Calculated properties

a free-standing (111) film of 6 cation layers cut from polar orthorhombic (Pca21) ZrO2, polar axis c, with 1 × (OH⁻ added on the positive face and H⁺ added on the negative face), doped with 1 Sr for Zr and 1 O vacancy per 46 Å² cell, dopants in the outermost cation layer at the polarization's negative face; r²SCAN+rVV10 (remark: this method missed its lab check; includes a lasting rearrangement of the host; the doped film is only metastable with the dopants in the middle); E_seg (vs. film center, < 0 favorable) -2.467 eV per Sr